- rhombohedral Al₄PAs₂Sb (R3m, no. 160), (11-20) facet, slab thickness = 10.2 Å: r²SCAN conduction band minimum below the vacuum level 4.55 eV
- w-BN, (11-20) facet, slab thickness = 12.8 Å: RPBE conduction band minimum below the vacuum level 2.56 eV; vs measured: BN (cubic, F-43m): electron affinity = -0.3 eV
- cubic CaCl₂ (Fm-3m, no. 225), (110) facet, slab thickness = 9.4 Å: r²SCAN conduction band minimum below the vacuum level 1.41 eV
- tetragonal GeO₂, (001) facet, slab thickness = 7.2 Å: rSCAN conduction band minimum below the vacuum level 6.33 eV
- SnO₂, film with its surfaces parallel to the (110) planes, t ≈ 7 Å, outermost Sn atoms replaced with Hf: GGA-PBE conduction band minimum below the vacuum level 4.39 eV
- hexagonal GaTe (P6₃/mmc, no. 194), nanosheet, 3 ML: PBE+D3(BJ) conduction band minimum below the vacuum level 4.17 eV
- Pt4Se7Te, sheet: GGA-PBEsol (remark: doubtful) conduction band minimum below the vacuum level 4.86 eV
- Zn2AsBr (R3m), (11-20) surface, 10.1 Å film: GGA-PBEsol conduction band minimum below the vacuum level 4.19 eV
- 2H-SiGe, (11-20) facet, H-terminated 5.9 Å slab: HSE06@PBE conduction band minimum below the vacuum level 2.60 eV
- Sn₄S₂TeSe, nanosheet: GGA-PBE conduction band minimum below the vacuum level 3.48 eV
- NbMoReS6 (Cm), sheet, 1 layer: GGA-PBE conduction band minimum below the vacuum level 4.56 eV
- trigonal Si₃Ge₂Sn (P3m1, no. 156), (11-20) facet, H-terminated 6.1 Å slab: GGA-PBE conduction band minimum below the vacuum level 3.31 eV
- tetragonal SnSiO₄ (P-42₁m, no. 113), (100) facet, slab thickness = 9.1 Å: DFT-LDA conduction band minimum below the vacuum level 6.11 eV
- rhombohedral SnBiSbTe₄ (R3m, no. 160), nanosheet, layer number N = 1: rev-vdW-DF2 conduction band minimum below the vacuum level 4.48 eV
- clinopyroxene MgGeO₃, (001) facet, slab thickness = 10.2 Å: HSE conduction band minimum below the vacuum level 3.34 eV
- SnC, nanosheet: PBE+SOC conduction band minimum below the vacuum level 3.36 eV